At the GGA-PBE level, PdTiF8 (Imm2) (species: F2) shows a F2 release energy of 1.78 eV per molecule and a first-stage gravimetric F2 release capacity of 6.2 %.